crystal  theory  remark  activation barrier from the adsorbed reactant [eV]
TiH* -> Ti* + H* on TiN(100) terminated by both N and Ti  rev-vdW-DF2  this method missed its lab check  1.09